DFT results

1. Si3H8 adsorbed on Ru/Si-terminated CsCl-type RuSi(110) precovered with 6.2 CO per nm², 0.97 nm² cell: rev-vdW-DF2 (remark: it may split as it lands) nearest-neighbour Si_ads–Ru_surf distance 2.49 Å, minimum Si-Si bond length between adsorbate and surface 2.79 Å, nearest-neighbour H_ads–Ru_surf distance 1.69 Å, longest Si-H bond length in the adsorbate 1.79 Å, d_max(Si-Si) within the adsorbate 2.36 Å